r²SCAN+rVV10 run on Ru (0001), bare, reaction HfCp2Me2 → C12H15Hf* + H* (by C-H scission; HfCp2Me2 = bis(cyclopentadienyl)dimethylhafnium) at a full inhibitor layer of trimethoxy(propyl)silane (bound by Si(nPr)(OMe)3 → SiC6H15O3* + ½ H2; 1.9 per nm²), 1.57 nm² cell (remark: not checked against measurements; the inhibitors move aside, over an unknown barrier) finished: energy change of reaction from isolated reactants to adsorbed products = -0.34 eV